{"compound": "Cu2FeInS4", "space_group": "I-42m, tetragonal", "method": "DFT (r2SCAN)", "max. atomic-sphere spin moment m_s [μB]": 3.50}